DFT results

1. Rb2Pb3Te5 (No. 12): PBEsol lowest Γ-point phonon frequency excluding acoustic modes (imaginary reported as negative) 10.50 cm^-1
2. Cd6TeS5 (No. 157): PET-OMat-S+D3(BJ) (machine-learned potential) lowest Γ-point phonon frequency excluding acoustic modes (imaginary reported as negative) 35.39 cm^-1
3. Cu2NiAl2B2 (No. 65): SevenNet-l3i5 (machine-learned potential) lowest Γ-point phonon frequency excluding acoustic modes (imaginary reported as negative) 95.82 cm^-1
4. NbCoSi (No. 216): LDA lowest Γ-point phonon frequency excluding acoustic modes (imaginary reported as negative) 298.3 cm^-1
5. Zr6NO (No. 148): PBEsol lowest Γ-point phonon frequency excluding acoustic modes (imaginary reported as negative) 107.9 cm^-1
6. Ta3Hg (No. 223): PET-MAD-S 1.6 (machine-learned potential) lowest Γ-point phonon frequency excluding acoustic modes (imaginary reported as negative) 57.55 cm^-1
7. Sr3Al2O6 (R-3c): PBEsol (remark: doubtful: two programs disagree under PBEsol) lowest Γ-point phonon frequency excluding acoustic modes (imaginary reported as negative) 41.61 cm^-1
8. NbTaGe (No. 139): HSE06 lowest Γ-point phonon frequency excluding acoustic modes (imaginary reported as negative) 95.49 cm^-1
9. Fe7Pt (No. 123): SevenNet-0 (machine-learned potential) lowest Γ-point phonon frequency excluding acoustic modes (imaginary reported as negative) 22.52 cm^-1
10. CoAgCu2 (Pmm2): EAM (force field) lowest Γ-point phonon frequency excluding acoustic modes (imaginary reported as negative) 52.18 cm^-1
11. PbGe3O8 (No. 12): PBEsol lowest Γ-point phonon frequency excluding acoustic modes (imaginary reported as negative) 93.04 cm^-1
12. Ga4AlInN6 (No. 65), [001] axis strained by +1.6%, remaining dimensions unchanged: PET-OMat-S (machine-learned potential) lowest Γ-point phonon frequency excluding acoustic modes (imaginary reported as negative) -139.6 cm^-1
13. GaAlAs2 (No. 115): r2SCAN lowest Γ-point phonon frequency excluding acoustic modes (imaginary reported as negative) 75.68 cm^-1
14. Sr2Ti2Sb2OF2 (No. 139), +1.5% biaxial strain parallel to (001): PET-OMat-S (machine-learned potential) lowest Γ-point phonon frequency excluding acoustic modes (imaginary reported as negative) 58.98 cm^-1
15. V6WCr (No. 123): SevenNet-l3i5 (machine-learned potential) lowest Γ-point phonon frequency excluding acoustic modes (imaginary reported as negative) 70.94 cm^-1
16. CoAlSi (Pnma): PET-OMat-S (machine-learned potential) lowest Γ-point phonon frequency excluding acoustic modes (imaginary reported as negative) 115.3 cm^-1
17. Sn5C4O (R-3m): SevenNet-l3i5 (machine-learned potential) lowest Γ-point phonon frequency excluding acoustic modes (imaginary reported as negative) -302.0 cm^-1
18. GdAuGe (No. 194): PET-OMat-S (machine-learned potential) lowest Γ-point phonon frequency excluding acoustic modes (imaginary reported as negative) -79.88 cm^-1
19. Co2CuAl (No. 123): PBEsol lowest Γ-point phonon frequency excluding acoustic modes (imaginary reported as negative) 91.56 cm^-1
20. Cu2CdSiSe4 (No. 40): MACE-MPA-0 (machine-learned potential) lowest Γ-point phonon frequency excluding acoustic modes (imaginary reported as negative) -80.60 cm^-1
21. TaFeNi2 (No. 123): HSE06 (remark: doubtful: the cell isn't fully relaxed) lowest Γ-point phonon frequency excluding acoustic modes (imaginary reported as negative) 74.29 cm^-1
22. CaGeBr6 (No. 225): PET-MAD-S 1.6 (machine-learned potential) lowest Γ-point phonon frequency excluding acoustic modes (imaginary reported as negative) -49.90 cm^-1
23. C14H10N2 (No. 14), 0.5 GPa: rVV10 lowest Γ-point phonon frequency excluding acoustic modes (imaginary reported as negative) 57.44 cm^-1
24. Ba2BiI (No. 123): PET-OMat-S (machine-learned potential) lowest Γ-point phonon frequency excluding acoustic modes (imaginary reported as negative) 27.74 cm^-1
25. Zr2FeIr2CoGa2 (No. 115): r2SCAN (remark: doubtful) lowest Γ-point phonon frequency excluding acoustic modes (imaginary reported as negative) -265.1 cm^-1
26. KClF6 (No. 166): BLYP+D3 lowest Γ-point phonon frequency excluding acoustic modes (imaginary reported as negative) 50.24 cm^-1
27. Rb2K2CdP2 (No. 166): PET-OMat-S (machine-learned potential) lowest Γ-point phonon frequency excluding acoustic modes (imaginary reported as negative) 44.86 cm^-1
28. MgZn2SeTe2 (No. 156): PBEsol lowest Γ-point phonon frequency excluding acoustic modes (imaginary reported as negative) 37.41 cm^-1
29. tungsten bronze K2LaNb5O15, -2.4% biaxial strain parallel to (001): PBEsol lowest Γ-point phonon frequency excluding acoustic modes (imaginary reported as negative) -230.1 cm^-1, average high-frequency dielectric constant 6.019, orientationally averaged refractive index in the long-wavelength limit 2.453, optical birefringence (extraordinary minus ordinary) 0.087
30. Ag2AlH5 (No. 123): PBEsol lowest Γ-point phonon frequency excluding acoustic modes (imaginary reported as negative) -1240 cm^-1
31. TaCu (No. 166): ADP (force field) (remark: doubtful: it relaxed to a cell whose proportions differ from the given one's by over 8%) lowest Γ-point phonon frequency excluding acoustic modes (imaginary reported as negative) 142.9 cm^-1
32. C4H12Br4FeP (No. 216), +2% biaxial strain parallel to (001): rVV10 lowest Γ-point phonon frequency excluding acoustic modes (imaginary reported as negative) 38.32 cm^-1